Computed values

HSE06 gives V_Ga near the interface of Al2O3 with the (110) face of In0.5Ga0.5As (d = 1.0 Å from interface 1 on the In0.5Ga0.5As side, upper In0.5Ga0.5As (110) face contacting Al2O3, 3×As + 1×O coordination) (remark: one site in one model; one charge is only metastable; the defect moves or rebonds away from this site; includes a wider rearrangement of the stack; not converged with the cell's size; this method missed its lab check; includes rebonding) a mass-weighted displacement ΔQ between charge states +1 and 0 of 38.3 amu^½ Å. transition-state theory on rev-vdW-DF2//r²SCAN+rVV10 predicts that the reaction CH3* → CH2* + H* (decomposition of an adsorbed fragment; the group's H moves to a surface Ge atom that is bonded to its site, and its C atom bonds to a surface Ge atom that is bonded to its site) at neighbouring atoms of two dimers in one row (Ge-CH3 and Ge-H) on otherwise clean Ge(001)-(2×1) surface (2.56 nm² supercell) (remark: r2SCAN+rVV10 missed its lab check on barriers) has a log10 k (k in s⁻¹) at 300 °C of -2.4, a log10 k (k in s⁻¹) at 400 °C of -0.1 and a log10 k (k in s⁻¹) at 500 °C of 1.5. r²SCAN+rVV10 gives Sb on Se's site in free-standing monolayer 1T-SnSe2 (remark: such values missed their lab check) a (+1/−1) level relative to the valence band maximum of 0.93 eV, a (+1/−1) level's depth below the conduction band minimum of 0.17 eV and a (+1/-1) transition level referenced to vacuum of -5.40 eV. r²SCAN on HSE06 geometries predicts that Ge on Ga's site next to a vacancy of N in wurtzite GaN (P63mc) (charge +1, spin 1/2, about C3v symmetry, nucleus: N with 1 Ge at 1.92 Å and 3 Ga at 1.97 Å, 1.92 Å from the atom with the most spin, mean of 3 alike) has a ¹⁴N NQCC of 0.93 MHz and a site spin magnetisation (Voronoi-cell integration) of 0.069 electrons. harmonic transition-state theory on rev-vdW-DF2 predicts that the reaction MoCl5* → MoCl4* + Cl* on Si-terminated tetragonal MoSi2(112) precovered with 6.5 CH3 per nm² (1.24 nm² cell) (remark: this method missed its lab check on clean surfaces' barriers; the surface itself rearranges; includes a transfer of charge that depends on the cell, and is probably overstated; it may split as it lands; the layer has a lower arrangement that the search missed; may include a further rebuilding of the surface; may be too fast, as any rise to the separated fragments isn't counted) has a log10 of the forward rate constant in s⁻¹ at 200 °C of 6.4, a log10 of the forward rate constant in s⁻¹ at 300 °C of 7.5 and a log10 of the forward rate constant in s⁻¹ at 400 °C of 8.3. optB88-vdW//rev-vdW-DF2 predicts that the CH3CH(CH3)NH adsorbate on the Co/Si-terminated CoSi2(110) facet (remark: the same calculation in rev-vdW-DF2 missed its lab check) has a reaction energy to form it from the gases CH4, NH3 and H2 of 0.57 eV. r2SCAN predicts that substitutional Cl on the Se site adjacent to substitutional N on the Se site in 2H-tungsten diselenide (P63/mmc) (2H polytype, at the measured lattice, charge 0, C3v symmetry, atom: the defect's Cl, with 3 W and 1 N as neighbours) has an on-site IFC along the stiffest principal axis (rest of the lattice fixed) of 9.89 eV/Å², a middle eigenvalue of the on-site force-constant matrix with all other atoms held fixed of 5.77 eV/Å² and an on-site force constant along the softest direction (all other atoms fixed) of 5.76 eV/Å². r²SCAN with HSE06 band edges predicts that substitutional Au on the La site in rhombohedral perovskite LAO (remark: spin-orbit coupling matters here, and is left out; less sure for a partly filled d or f shell; r2SCAN misplaces the host's 4f levels; the host's gap may be too narrow) has a (−2/−3) level relative to the valence band maximum of 4.89 eV and a (−2/−3) level's depth below the conduction band minimum of 0.43 eV. LC-ωPBE-D3(BJ)/SMD//B3LYP-D4 predicts that the splitting of the B(OH)F-OSi(OH)3 cluster (borosilicate glass model) at its B-O linkage by H3PO4 with H3O⁺ participation in aqueous medium (associative mechanism, 3 additional explicit waters, preformed etchant complex at 1 mol/L) (remark: this method missed its lab check) has a maximum Gibbs energy rise from the reactants or any minimum to a later transition state at 25 °C of 54.7 kJ mol⁻¹ and a log10 of the pseudo-first-order Eyring rate constant per bond in s⁻¹ at 25 °C and 1 mol/L preassociated etchant of 3.2. r²SCAN+rVV10 predicts that the band of the O-H stretch of hydrogen-bonded OH bonded to Al and Si (one mode per cell) at the reacting site after the step Al-O-H* + HfCl4 → Al-O-HfCl3* + HCl (earlier: AlMe3 monomer binds at O-H and loses Me as CH4, then H2O replaces the grafted group's Me with OH, releasing CH4 (twice)) on SiO2(101) (α-cristobalite, 4.9 single silanols/nm²) (1.6 nm² surface cell) (remark: the product may have lower forms) has an average interatomic distance in the bonds that stretch of 0.996 angstrom, an axial component of the bond's Cartesian interatomic force constant of 33.8 eV/Å² and a H···Cl hydrogen bond distance of 2.05 angstrom. r2SCAN gives a Ti atom (bonded to 2 C at 2.12 to 2.17 Å, 1 O at 2.13 Å and 2 Al at 2.78 to 2.92 Å; bonded to the added C; in the electrode's outer plane) at interstitial C (0.5 Å outside the electrode's outer plane) in a stack of Ti3AlC(001)/m-HfO2(001)/Ti3AlC(001) stack (remark: one small model of the interface; the stack's own moments are left out) a net atomic charge of Ti from Bader analysis of the ground state of 1.29 e. PBE0-D3(BJ)//ωB97X-D3(BJ) gives the gas-phase dissociative electron attachment e⁻ + NbPhF4 → NbF4⁻ + Ph (remark: not checked against measurements) a reaction threshold energy from thermochemistry at 0 K of 1.38 eV. LAK on r²SCAN geometries predicts that the O atom (of those within 4 Å) whose 1s level changes most at an O vacancy holding one H (charge -1; with two electrons trapped on metals) in amorphous mixed oxide of indium, gallium and zinc in the atomic proportions 2:1:2 (remark: such values missed their lab check; a learned potential made the glass; most sites may ionize in a larger cell; some sites aren't minima in HSE06; some sites include a lasting rearrangement of the glass; most sites are probably less stable than at charge +1) has a ¹⁷O C_Q magnitude (mean of the 3 sites with 1 In and 2 Zn neighbors) of 3.29 MHz and a ¹⁷O C_Q magnitude (mean of the 3 sites with 1 In and 3 Zn neighbors) of 2.82 MHz. PBEsol on HSE06 geometries predicts that antisite Si on the C sublattice adjacent to substitutional Ti on the Si site in 4H-silicon carbide (4H polytype, charge -1, spin 1/2, on the quasi-cubic site of C and the quasi-cubic site of Si, about Cs symmetry, nucleus: Ti with 4 C at 1.98 to 2.36 Å and 3 Si at 2.35 to 2.64 Å, part of the defect and with the most spin) (remark: transition-metal guests' couplings missed their lab check; the orbital term is left out, and may be large) has an axial component of the ⁴⁷Ti hyperfine tensor, (A∥ − a_iso)/2 of 6.33 MHz. rev-vdW-DF2//r²SCAN+rVV10 gives CO adsorbed on hydroxylated tetragonal SrTiO3(001), SrO-ended, with 3.3 OH that bridge two Sr and 3.3 lattice OH per nm² (coverage 0.83 per nm², intact) (remark: not checked against measurements; the real surface's reconstruction is left out; the surface is metastable, as it has a lower form; a bond of the surface opens) an energy of adsorption, negative when adsorption is favorable of -0.22 eV. r²SCAN on HSE06 geometries predicts that substitutional Os on the In site in cubic indium(III) oxide (charge +3, spin 1, on the In site with 6 O at a mean 2.19 Å, about C2 symmetry, nucleus: In with 6 O at 2.10 to 2.34 Å, 3.41 Å from the atom with the most spin, mean of 2 alike) (remark: the isotropic part lacks core polarization) has a ¹¹⁵In isotropic hyperfine constant of 62.5 MHz and an anisotropic ¹¹⁵In hyperfine interaction constant b (A∥ = a + 2b) of 3.73 MHz.